DFT results

At the HSE03 level, trigonal Co$_{2}$NiSi$_{2}$ (space group P3m1, No. 156) shows a bulk elastic modulus of 216 GPa.